Calculated properties

The recoil ejection of Hf from the surface of rearranged form of bare monoclinic HfO2(001), then modified (O replaced by S: 2.8 per nm²) (kick along the outward normal to the Hf atom, which has 4 Hf-O and 2 Hf-S bonds to the surface and lies 1.16 Å below the highest atom, 1.06 nm² cell at 0 K) was studied in r2SCAN (remark: not checked against measurements), where its E$_{removal}$ (neutral Hf to infinite separation, unrelaxed) equals 21.90 eV.